monoclinic Co2Ca2Si [No. 15] by r2SCAN meta-GGA -> highest magnetic moment on any atom 1.35 μ_B, magnetization 0.00 T, magnitude of the spin polarisation P at the Fermi energy 0.0 %, ferromagnetic stabilization energy relative to the lowest competing magnetic order -55 meV per magnetic atom
orthorhombic AlCoF5 [No. 71] by r²SCAN+U -> highest magnetic moment on any atom 2.61 μ_B, magnetization 0.00 T, ferromagnetic stabilization energy relative to the lowest competing magnetic order -2 meV per magnetic atom
tetragonal NiCuSr2O4 [No. 139] by r²SCAN+U -> highest magnetic moment on any atom 0.59 μ_B, magnetization 0.11 T, magnitude of the spin polarisation P at the Fermi energy 14 %, ferromagnetic stabilization energy relative to the lowest competing magnetic order 131 meV per magnetic atom
orthorhombic MnPO4 [No. 63] by r2SCAN meta-GGA -> highest magnetic moment on any atom 3.24 μ_B, magnetization 0.72 T, magnitude of the spin polarisation P at the Fermi energy 100 %, ferromagnetic stabilization energy relative to the lowest competing magnetic order 5 meV per magnetic atom
tetragonal Co4TiHfSi2 [No. 123] by r2SCAN meta-GGA -> highest magnetic moment on any atom 1.18 μ_B, magnetization 0.47 T, magnitude of the spin polarisation P at the Fermi energy 100 %, ferromagnetic stabilization energy relative to the lowest competing magnetic order 69 meV per magnetic atom
CsRbCr2F6 [I422] by r²SCAN+U -> highest magnetic moment on any atom 3.09 μ_B, magnetization 0.00 T, ferromagnetic stabilization energy relative to the lowest competing magnetic order -5 meV per magnetic atom
rhombohedral ReV3Lu4O14 [No. 166] by PBE0 -> highest magnetic moment on any atom 1.45 μ_B, magnetization 0.28 T
tetragonal PdNiF4 [No. 113] by r²SCAN+U -> highest magnetic moment on any atom 1.74 μ_B, magnetization 0.00 T, ferromagnetic stabilization energy relative to the lowest competing magnetic order -46 meV per magnetic atom